Simulation summary

crystal	symmetry	case	functional	result	observed
ZrSi (zirconium monosilicide)	P2₁/m	-	HSE06	calculated band gap Eg 0.00 eV	ZrSi (phase not stated): band gap = 0 eV (metallic, no gap)
BeZn3SeTe3	R3m	-	evGW0@r2SCAN	calculated band gap Eg 2.34 eV	-
GaNiP	F4̄3m	keeping the NiAlP lattice	HSE06	density of states within about 0.2 eV of the Fermi energy 0.196 states/eV per atom; maximum spin magnetic moment on a single atom 0.000 μB	-
SnPt₂ZrCa	I4̄m2	-	HSE06	compression modulus 114 GPa	-